DFT results

Calculations on Hf3Zr2N5 (C2/m) (-1% uniaxial strain along [100]) with PET-MAD-S 1.6 (machine-learned potential) yield an average volume per atom of 12 Å^3/atom.
Calculations on Ag2CuSn (P21/m) (-2.4% biaxial strain in the (001) plane) with DFT (PBE) yield an average volume per atom of 18 Å^3/atom.